First-principles data

[PET-OMat-S (machine-learned potential)] Li5GeP3 (C2/c): formation energy per atom = -0.5 eV atom⁻¹
[DFT-PBEsol] ordered MgS0.5Se0.5 (P-4m2), -1.6% uniaxial strain along [001] (remark: without LO-TO splitting): highest optical phonon frequency at Γ = 325 cm⁻¹
[DFT-r2SCAN] ordered Sn0.25Si0.75 (Pmn21): mean atomic volume = 23 A^3/atom
[DFT-PBEsol] BiNbO4 (Cmmm): length of lattice vector a = 7.182 Å, b lattice parameter = 7.274 Å, c-axis lattice parameter = 3.223 Å, density = 7.218 g/cm³, average nearest-neighbor distance ⟨dNN⟩ = 2.035 Å [experiment: BiNbO4 (phase not stated): density = 7.297 g/cm³ (from XRD lattice parameters)]